* iron nickel boride (FeNiB2) [Imma, orthorhombic], ε_biax = +3% in the (001) plane: PBE DOS within ~0.2 eV of E_F 0.427 states/eV per atom, spin polarization around the Fermi energy -50.97 %, highest spin moment of any atom 0.924 Bohr magnetons
* Hf3Ca3Ge2C2 [P-4m2, tetragonal]: r²SCAN DOS within ~0.2 eV of E_F 0.464 states/eV per atom
* PbHgSe2 [P-6m2]: r2SCAN+rVV10 DOS within ~0.2 eV of E_F 0.136 states/eV per atom
* tantalum tungsten silicide (TaWSi4) [Cmmm, orthorhombic]: PBEsol DOS within ~0.2 eV of E_F 0.235 states/eV per atom
* Nb-Mo compound NbMo [Cmmm, orthorhombic], under +1.8% shear between [010] and [001]: SCAN DOS within ~0.2 eV of E_F 0.601 states/eV per atom, average band velocity magnitude at E_F 7.773 10⁵ m/s, strain energy per atom 2.194 meV/atom, shear component of the stress tensor 2.288 GPa
* Fe-Co-Pd compound FeCoPd [P3m1, trigonal], +1% [0001] uniaxial strain: AM05 DOS within ~0.2 eV of E_F 1.224 states/eV per atom, average band velocity magnitude at E_F 2.370 10⁵ m/s, spin polarization around the Fermi energy -72.31 %, highest spin moment of any atom 2.689 Bohr magnetons
* Au-Ag-In compound Au3AgIn [P3m1, trigonal], ε_biax = +2% in the (0001) plane: LAK DOS within ~0.2 eV of E_F 0.295 states/eV per atom
* Pb3SnO [Pm-3m]: r2SCAN+rVV10 (remark: doubtful) DOS within ~0.2 eV of E_F 0.264 states/eV per atom
* Ir-Cu compound IrCu2 [I4/mmm, tetragonal], ε_biax = -1.5% in the (110) plane: AM05 DOS within ~0.2 eV of E_F 0.889 states/eV per atom, average band velocity magnitude at E_F 3.770 10⁵ m/s, strain energy per atom 4.659 meV/atom, mean in-plane stress σ_∥ (positive = tensile) -4.155 GPa
* zirconium nickel silicide (ZrNiSi2) [Pmn21, orthorhombic], +3% [001] uniaxial strain: PBE DOS within ~0.2 eV of E_F 0.332 states/eV per atom, strain energy per atom 5.904 meV/atom, uniaxial tensile stress (negative in compression) 3.804 GPa
* HfTa2Nb2N5 [I4mm], -0.75% biaxial strain in the (001) plane: r²SCAN (remark: doubtful) DOS within ~0.2 eV of E_F 0.321 states/eV per atom
* ScNbH2 [Pmmm], +0.8% uniaxial strain along [100]: RPBE DOS within ~0.2 eV of E_F 0.463 states/eV per atom
* rock-salt YSe [Fm-3m]: r²SCAN DOS within ~0.2 eV of E_F 0.495 states/eV per atom, average band velocity magnitude at E_F 8.558 10⁵ m/s, arithmetic mean of the Voigt and Reuss shear moduli 35.38 GPa, modulus of elasticity (Hill average) 93.22 GPa, C11 206.0 GPa, C12 24.56 GPa
* ScReC2 [P63/mmc]: PBEsol DOS within ~0.2 eV of E_F 0.055 states/eV per atom
* Tl2PBr [P4/mmm, tetragonal], fixed Sc2PBr cell: PBE DOS within ~0.2 eV of E_F 0.330 states/eV per atom, average band velocity magnitude at E_F 7.914 10⁵ m/s
* platinum silicide (PtSi) [P213, cubic]: PBE DOS within ~0.2 eV of E_F 0.234 states/eV per atom